Calculated properties

hexagonal Mo3 Rb1 Se3 [P63/m, no. 176], (0001)-oriented surface, 8.9 Å thick film by HSE06 => theoretical band gap 0.7 eV
Cd5SSe4 [I-4] by HSE06 => theoretical band gap 1.6 eV
hafnium zirconium tantalum silicide (Hf$_{2}$ZrTaSi$_{2}$) [Fmm2], (110) surface plane, 6.7-Å-thick slab by HSE06 => theoretical band gap 0.0 eV
Zr$_{6}$N$_{2}$O(001) surface [Pnnm], 4.9-Å-thick slab by HSE06 => theoretical band gap 0.0 eV
ordered Cd$_{0.25}$Hg$_{0.5}$Zn$_{0.25}$S(11$\bar{2}$0) surface [P3m1], 10.1-Å-thick slab by HSE06 => theoretical band gap 2.0 eV
Ag8In [I4/mmm], (100) surface, 4.3 Å film by vdW-DF2 => theoretical band gap 0.0 eV
Pt-Ni-Ag compound Pt$_{4}$NiAg [P4/mmm], (110) surface plane, 7.8-Å-thick slab by HSE03 => theoretical band gap 0.0 eV
Mg2Cd3Se2Te3 [F222] by HSE06 => theoretical band gap 2.0 eV
Co-Pt-Ni-Al compound CoPtNi$_{3}$Al$_{3}$ [P4mm], (110) surface plane, 8.0-Å-thick slab by HSE06 => theoretical band gap 0.0 eV
Cs2CeI6 [P-3m1, trigonal] by DD-r²SCANH => theoretical band gap 2.4 eV
Pt-Zn compound PtZn$_{3}$ [I4/mmm] by LDA => theoretical band gap 0.0 eV
Mg-Ga compound MgGa$_{2}$ [I4/mmm], (110) surface plane, 8.6-Å-thick slab by PBEsol+D3(BJ) => theoretical band gap 0.0 eV